According to LAK, ZnAlSbTe (R3m) has an orientationally averaged effective hole mass (harmonic average) of 0.222 m0. According to DFT-LDA, cadmium zirconate (Pnma) (remark: doubtful: it includes the strain energy of another functional's geometry) has a formation energy per atom of -2.78 eV atom⁻¹. At the TM level, Zr6CB5 (P4/mmm) shows a formation energy per atom of -0.50 eV atom⁻¹. At the PET-MAD-S 1.6 (machine-learned potential) level, Ba2Zn2BiSbF2 (P4mm) shows a formation energy per atom of -1.99 eV atom⁻¹.